Calculated properties

Q: What does transition-state theory on ωB97M-V//PBE0-D3(BJ) give for the gas-phase reaction SiEt4 + NH3 → SiEt3(NH2) + C2H6 (remark: not checked against measurements; the barrier from the reactants' complex may be much higher)?
A: The log10 of the rate per molecule in s⁻¹ under 100 Pa of the co-reactant (200 °C) is -22.2, the log10 of the rate per molecule in s⁻¹ under 100 Pa of the co-reactant (300 °C) is -17.8 and the log10 of the rate per molecule in s⁻¹ under 100 Pa of the co-reactant (400 °C) is -14.7.

Task: estimate the r2SCAN result for cleavage along the (110) plane of columbium in #229 (remark: this method missed its lab check; leaves out plastic flow and lattice trapping).
Answer: Griffith mode-I fracture toughness (lowest over the crack front's directions) 0.56 MPa m^0.5 and Griffith mode-I fracture toughness (highest over the crack front's directions) 0.62 MPa m^0.5

Task: estimate the transition-state theory on optB88-vdW//r²SCAN+rVV10 result for the reaction SiMe2(nBu)(NMe2) → SiMe2(nBu)* + NMe2* (SiMe2(nBu)(NMe2) = butyl(dimethylamino)dimethylsilane) on bare Mo(110) (1.12 nm² cell, gas at 10 Pa) (remark: r2SCAN+rVV10 missed its lab check on sticking probabilities; crowded by its periodic images; with estimated vibrations).
Answer: log10 of the rate constant of the reaction from the adsorbed state in s⁻¹ (250 °C) 5.9

Task: estimate the r²SCAN+rVV10 result for tetragonal (P42/nmc) ZrO2 with Pb on 3.12% of the cation sites and compensating vacancies on 1.56% of the O sites (stress-free, one quasi-random Zr31PbO63 cell).
Answer: volume per cation site 33.80 Å³

Task: estimate the r2SCAN result for slip by 1/3[11-2-3] on (01-11) in ZrB2 in P6/mmm (between atomic planes 1.45 Å apart) (remark: not checked against measurements).
Answer: unstable stacking fault energy (relaxed only along the normal) 4387 mJ/m², fraction of the slip at the energy's maximum (relaxed only along the normal) 0.5 and greatest restoring stress (relaxed only along the normal) 43.06 GPa

Task: estimate the binary-encounter-Bethe (BEB) theory on Hartree-Fock orbitals with an ωB97M-V threshold result for gaseous LuMe (name: methyllutetium) (remark: not checked against measurements; Hartree-Fock's electronic state may differ from DFT's).
Answer: total electron-impact ionization cross section at 50 eV 8.47 Å², total electron-impact ionization cross section at 70 eV 8.46 Å², total electron-impact ionization cross section at 100 eV 7.97 Å², total electron-impact ionization cross section at 200 eV 6.28 Å², total electron-impact ionization cross section at 500 eV 3.93 Å² and total electron-impact ionization cross section at 1000 eV 2.56 Å²

Task: estimate the rev-vdW-DF2 result for CNH2 adsorbed on the Si-terminated HfSi(210) surface (b < c < a).
Answer: net Bader charge on the adsorbate -1.40 e, work function change on adsorption (one adsorbate per 1.07 nm²) -0.48 eV and highest harmonic wavenumber of the adsorbate 3420 cm-1

Q: What does HSE06 give for interstitial Mg in rhombohedral Sb2Te3 in R-3m?
A: The distance from the Mg atom to its nearest neighbour, Te (charge +2) is 2.92 Å.